Calculated properties

Calculations on diamond (100) surface, initially bare with (2×1) symmetric dimers, with 11.9 × 10¹⁴ Cl atoms/cm² adsorbed (cell area 1.01 nm²) with r²SCAN+rVV10 (remark: from a provisional projection; r2SCAN+rVV10's magnetism here may be an artefact) yield a mean ICOHP per Cl–C bond, added Cl with 1 C neighbours of -8.62 eV and an average covalent bond order ICOBI between Cl and C for newly added Cl bonded to 1 C of 0.99.